We ran DD-r²SCAN on a vacant N site neighboring a Sc atom occupying a Ga lattice site (Va_{N}–Sc_{Ga}) in GaN (ground-state structure at each charge state q) (remark: not checked against measurements) and found that its relaxation volume of the defect with charge 0 is 2.4 Å³, its dE_f/dε for biaxial strain in the (001) plane, tension positive, q = 0 is -94 meV/%, its dE_f/dε for uniaxial stress ∥ [100] (ε > 0 in tension, q = 0, min. over orientations) is -62 meV/% and its maximum ∂E_form/∂ε over orientations, uniaxial tension along [100] with lateral relaxation, charge state 0 is -15 meV/%.
We ran DFT-HSE06 on a vacant O site neighboring an Al atom occupying a Si lattice site (Va_{O}–Al_{Si}) in zircon-type ZrSiO4 (ground-state structure at each charge state q) (remark: not checked against measurements) and found that its relaxation volume of the defect with charge 0 is 1.7 Å³.